| Formula | System | Method | Remark | Result |
|---|---|---|---|---|
| the gas-phase dissociative ionization e⁻ + SnEtCl2 → SnEtCl + Cl⁺ + 2 e⁻ | - | CCSD(T)//ωB97X-D3(BJ) | not checked against measurements | thermochemical threshold E_th(0 K) 15.45 eV |
| Si(100)-(2×1), with one NH2 and one H on each dimer, and every NH2 on the same side of the row | reaction N-H* + Zr(NMe2)4 → N-Zr(NMe2)3* + HNMe2 (first ligand exchange), 1.18 nm² cell | HSE06-D3(BJ)//r2SCAN+rVV10 with a ωB97M-V cluster correction | r2SCAN+rVV10 missed its lab check on barriers | reaction barrier with respect to the adsorbed initial state 0.56 eV; ΔE‡ relative to separated reactants -0.52 eV; reverse barrier from the adsorbed products 0.89 eV; effective activation barrier E_eff (maximum height of any state above any preceding state, desorption included) 0.70 eV |
| gaseous PtF5⁺ | triplet, cation of: platinum pentafluoride | B2GP-PLYP-D3(BJ)//ωB97X-D3(BJ) | the singlet is spin-contaminated, so the true gap is probably about twice this | singlet–triplet electronic energy gap (E_S − E_T) 0.16 eV |
| pair of neutral Nb atoms in vacuum | lowest electronic state found, spin-unrestricted | scalar-relativistic LDA | unlike r2SCAN's | difference between the numbers of majority- and minority-spin electrons at 2 Å 2 |